Calculated properties

zinc-blende Si₀.₅Ge₀.₅, Cr interstitial (Crᵢ), an ordered alloy, charge +1, spin 5/2, about Td symmetry, nucleus: Cr with 4 Si at 2.51 Å and 6 Ge at 2.81 to 2.82 Å, part of the defect and with the most spin; DFT-HSE06 (remark: transition-metal guests' couplings missed their lab check; the orbital term is left out, and may be large); ⁵³Cr hyperfine tensor eigenvalue with the smallest absolute value: 18.7 MHz; second-strongest principal component of the chromium-53 hyperfine interaction: 18.7 MHz; ⁵³Cr hyperfine tensor eigenvalue with the largest absolute value: 18.7 MHz; core-polarization contribution to the ⁵³Cr isotropic hyperfine constant: 43.7 MHz